{"formula": "Ir₄N", "sg": "Pm3̄m", "xc": "RPA@PBEsol", "remark": "doubtful: it includes the strain energy of another functional's geometry", "ΔE_f [eV atom⁻¹]": 0.9}
{"formula": "CsRbTe₂", "sg": "Pmc2₁", "xc": "DFT-PBEsol", "ΔE_f [eV atom⁻¹]": -0.8}
{"formula": "Sr2Ag3In", "sg": "Cm", "xc": "PET-MAD-S 1.6 (machine-learned potential)", "ΔE_f [eV atom⁻¹]": -0.4}
{"formula": "SiGe3S4Se4", "sg": "P1", "xc": "DFT (LDA)", "ΔE_f [eV atom⁻¹]": -0.4}